Simulation summary

We ran ωB97X-D3(BJ) on gaseous SnMe2Cl2⁺ (doublet, cation of: dichlorodimethyltin) and found that its highest Hirshfeld spin population on one methyl ligand is 0.67 and its Hirshfeld spin population on each Cl atom is 0.06. When tetragonal (P42/nmc) ZrO2:Cd with Cd at a cation-site fraction of 9.38% and compensating V_O at an O-site fraction of 4.69% (0 GPa, Zr29Cd3O61 quasirandom supercell, single configuration) is calculated with r²SCAN+rVV10 (remark: not checked against measurements; the tetragonal cell is distorted, and is tetragonal only on average), the mean optical permittivity is 5.01. When an interstitial O2 molecule in amorphous InGaZnO4 (cooled at 3 K/ps) (charge 0, as a triplet O2 molecule, with O bonded to no metal, and O bonded to no metal) is calculated with r²SCAN (remark: a learned potential made the glass), the O-O bond length is 1.210 Å, the highest harmonic wavenumber of the defect's atoms, with the host held is 1541 cm-1 and the mean Bader charge of that O is -0.06 e. We ran PBEsol ΔSCF on r²SCAN+rVV10 geometries on a Br atom (bonded to 3 Ir of the surface; one of 2 alike) of reacted Br2 (split into 2 × Br (on Ir)) on bare Ir(111) (coverage 0.98 per nm²) (remark: not checked against measurements; other products may be lower) and found that its core-level Br 3d5/2 binding-energy shift (relative to Br bonded to Br in gaseous Br2, after adding the adsorbate-free surface's work function) is -2.47 eV.